At the r²SCAN ΔSCF level, the nearest metal to an H on metal at an O vacancy holding two H (charge +2) in amorphous InGaZnO4 (cooled at 3 K/ps) (remark: not checked against measurements; a learned potential made the glass; some sites include a lasting rearrangement of the glass) shows a 1σ spread of the Ga 2p core-level binding-energy shift over 5 sites where that atom is Ga of 0.20 eV.
According to LAK ΔSCF on r²SCAN geometries, the metal atom (of those within 4 Å) whose 1s level changes most at an O vacancy (charge +2) in amorphous In-Ga-O with In:Ga = 1:2 (remark: not checked against measurements; a learned potential made the glass; some sites include a lasting rearrangement of the glass) has a 1σ spread of the Ga 2p core-level binding-energy shift over 6 sites where that atom is Ga of 0.47 eV.